Computed values

| Compound | Symmetry | System | Method | Remark | ΔE_sub [eV] |
|---|---|---|---|---|---|
| Ca9Sn3O2 | P-3m1 | Sr substituting for Ca (14-fold site), 1 in 18 | LDA | doubtful: it includes the strain energy of another functional's geometry | 0.3 |
| La2PdSi3 | Fmmm | Y at the La position (next to 4 Pd and 8 Si), on 1 of 8 sublattice sites | HSE06 | - | 0.1 |